Computed values

Formula, Symmetry, System, Method, Remark, Result
Heusler TiFe2Si (110), -, 8.0 Å thick film, r2SCAN, -, mean nearest-neighbour (NN) spacing 2.395 Å; geometric slab thickness excluding atomic radii 6.151 Å; shortest interatomic contact 2.348 Å
CuInO3 (11-20), No. 160, 8.5 Å thick film, r2SCAN, -, mean nearest-neighbour (NN) spacing 1.895 Å; geometric slab thickness excluding atomic radii 6.974 Å; shortest interatomic contact 1.802 Å
Ni8ZnSi2, Immm, "(001) surface, 15.8 Å film", r2SCAN, -, mean nearest-neighbour (NN) spacing 2.332 Å; geometric slab thickness excluding atomic radii 14.40 Å; shortest interatomic contact 2.255 Å
PdAuAg (100), No. 5, 6.9 Å thick film, r2SCAN, -, mean nearest-neighbour (NN) spacing 2.810 Å; geometric slab thickness excluding atomic radii 4.808 Å; shortest interatomic contact 2.767 Å
Cs5AgBr4 (110), No. 139, 7.2 Å thick film, r2SCAN, -, mean nearest-neighbour (NN) spacing 3.602 Å; geometric slab thickness excluding atomic radii 3.869 Å; shortest interatomic contact 3.578 Å
Pb8S4Te3Se, -, ultrathin sheet, r2SCAN, -, mean nearest-neighbour (NN) spacing 2.784 Å; thickness d from the bottommost to the topmost atom 3.079 Å; cell length a 9.130 Å; length of lattice vector b 17.55 Å; avg. distance from Se to its 5 NNs 3.007 Å; avg. distance from Te to its 5 NNs 3.169 Å
MgCd4Te5 (11-20), No. 160, 6.9 Å thick film, HSE06, -, mean nearest-neighbour (NN) spacing 2.778 Å; geometric slab thickness excluding atomic radii 4.996 Å; shortest interatomic contact 2.733 Å
SrPt2CuSi2, -, "film, in (10-10) orientation,, thickness ≈ 11 Å, indices referred to the ordered cell, Ni substituted for the outermost Pt", PBEsol, -, mean nearest-neighbour (NN) spacing 2.486 Å; thickness d from the bottommost to the topmost atom 9.479 Å; nearest-neighbour distance from a substitution site to the rest of the slab 2.143 Å
Mg4ZnSe5 (100), No. 119, 6.2 Å thick film, HSE06, -, mean nearest-neighbour (NN) spacing 2.493 Å; geometric slab thickness excluding atomic radii 4.418 Å; shortest interatomic contact 2.423 Å
Pb3CdSeTe3 (010), No. 8, 4.4 Å thick film, HSE06, -, mean nearest-neighbour (NN) spacing 2.819 Å; geometric slab thickness excluding atomic radii 3.142 Å; shortest interatomic contact 2.663 Å
Zr4FeGa (110), No. 124, 9.1 Å thick film, r2SCAN, -, mean nearest-neighbour (NN) spacing 2.660 Å; geometric slab thickness excluding atomic radii 8.360 Å; shortest interatomic contact 2.402 Å
SrHfPt (100), No. 129, 7.0 Å thick film, r2SCAN, -, mean nearest-neighbour (NN) spacing 2.828 Å; geometric slab thickness excluding atomic radii 5.058 Å; shortest interatomic contact 2.542 Å
YScAgCu (110), No. 216, 7.2 Å thick film, r2SCAN, -, mean nearest-neighbour (NN) spacing 2.861 Å; geometric slab thickness excluding atomic radii 5.058 Å; shortest interatomic contact 2.737 Å
RuPd5Pt3, No. 44, -, r2SCAN, "doubtful: the cells may be in different spin or electronic states, so their differences needn't come from the stated change", mean nearest-neighbour (NN) spacing 2.724 Å; cell length a 3.910 Å; length of lattice vector b 8.268 Å; unit-cell edge length c 8.302 Å; avg. distance from Pt to its 12 NNs 2.763 Å; avg. distance from Pd to its 12 NNs 2.768 Å
MgTaRu2 (110), No. 225, 8.8 Å thick film, r2SCAN, -, mean nearest-neighbour (NN) spacing 2.593 Å; geometric slab thickness excluding atomic radii 7.182 Å; shortest interatomic contact 2.531 Å
W4Pt5Cu, P4/mmm, "(110) surface, 7.7 Å film", r2SCAN, -, mean nearest-neighbour (NN) spacing 2.636 Å; geometric slab thickness excluding atomic radii 5.852 Å; shortest interatomic contact 2.586 Å
PtCu8 (001), No. 139, 7.3 Å thick film, r2SCAN, -, mean nearest-neighbour (NN) spacing 2.495 Å; geometric slab thickness excluding atomic radii 5.498 Å; shortest interatomic contact 2.482 Å
Mn2Ge (10-10), No. 194, 14.2 Å thick film, PBEsol, -, mean nearest-neighbour (NN) spacing 2.422 Å; geometric slab thickness excluding atomic radii 13.39 Å; shortest interatomic contact 2.352 Å
UAl4 (100), No. 74, 4.3 Å thick film, PBEsol, not the ground state, mean nearest-neighbour (NN) spacing 2.787 Å; geometric slab thickness excluding atomic radii 2.445 Å; shortest interatomic contact 2.719 Å
YZr3C2S2, P3m1, "(11-20) surface, 5.2 Å film", r2SCAN, -, mean nearest-neighbour (NN) spacing 2.341 Å; geometric slab thickness excluding atomic radii 3.966 Å; shortest interatomic contact 2.151 Å
BaAu2BiSb (100), No. 129, 7.4 Å thick film, r2SCAN, -, mean nearest-neighbour (NN) spacing 2.902 Å; geometric slab thickness excluding atomic radii 5.374 Å; shortest interatomic contact 2.691 Å
LaY2Sc2, -, "film, in (101) orientation,, thickness ≈ 12 Å, indices referred to the ordered cell, Hf substituted for the outermost Sc", PBEsol, -, mean nearest-neighbour (NN) spacing 3.154 Å; thickness d from the bottommost to the topmost atom 10.67 Å; nearest-neighbour distance from a substitution site to the rest of the slab 2.999 Å
TiCu2 (010), No. 63, 9.0 Å thick film, PBEsol, -, mean nearest-neighbour (NN) spacing 2.519 Å; geometric slab thickness excluding atomic radii 6.998 Å; shortest interatomic contact 2.483 Å
YRu4Sn6 (001), No. 121, 4.9 Å thick film, r2SCAN, -, mean nearest-neighbour (NN) spacing 2.775 Å; geometric slab thickness excluding atomic radii 3.783 Å; shortest interatomic contact 2.703 Å